DFT results

Within r²SCAN+rVV10, the band of the Si-Cl stretch of Cl bonded to Si (mixed with the motion of the slab's own bonds; one mode per cell) at the reacting site before the step Cl* + H* → HCl(g) (at an adatom and the nearest rest atom (Si-Cl and Ge-H)) on otherwise clean Si(111)-2×2 with adatoms (1.5 nm² cell) is found to have an average bond length for the stretching mode of 2.071 Å and a Cartesian spring constant between the bonded atoms along the internuclear axis of 13.7 eV/Å². The band of the antisymmetric W-F stretch of F bonded to W (mixed with the Ga-O stretch of OH bonded to Ga and In; 2 modes per cell) at the reacting site after the step O-H* + O-WF5* → (O)2WF4* + HF (earlier: WF6 binds at O-H and loses F as HF) on amorphous InGaZnO$_{4}$ surface carrying 6.9 × 10¹⁴ OH/cm² (in-plane cell area of 1.2 nm²) was studied in rev-vdW-DF2 (remark: one small patch, and a learned potential made the glass; the product may have lower forms), where its average bond length for the stretching mode equals 1.933 Å. The band of the C-H stretch of CH2 bonded to C and N (the higher in wavenumber of 2 such; one mode per cell) at the reacting site after the step O-H* + SiMe3(NEt2) → O-SiMe2(NEt2)* + CH4 on SiO$_{2}$(101) (α-cristobalite, 4.9 single silanols/nm²) (in-plane cell area of 1.6 nm²) was studied in DFT-PBEsol (remark: the product may have lower forms), where its average bond length for the stretching mode equals 1.106 Å. Within rev-vdW-DF2, the band of the C-H stretch of CH3 bonded to N (the 2nd highest in wavenumber of 4 such; 4 modes per cell) at the reacting site after the step Ti(NMe2)4 → Ti(NMe2)3* + NMe2* on pristine Ru(0001) slab (in-plane cell area of 1.0 nm²) (remark: the product may have lower forms) is found to have an average bond length for the stretching mode of 1.110 Å. The band of the antisymmetric N-H stretch of hydrogen-bonded NH2 bonded to Si (one mode per cell) at the reacting site after the step Ru(chd)(CO)3 → Ru(chd)(CO)2* + CO (chd = 1,3-cyclohexadiene) on NH$_{2}$/NH-terminated β-Si$_{3}$N$_{4}$(0001) (6.0 NH$_{2}$ nm⁻², 6.0 NH nm⁻²) (in-plane cell area of 1.5 nm²) was studied in r²SCAN+rVV10 (remark: the product may have lower forms), where its average bond length for the stretching mode equals 1.008 Å, its Cartesian spring constant between the bonded atoms along the internuclear axis equals 42.9 eV/Å² and its d(H···N/O) equals 2.19 Å.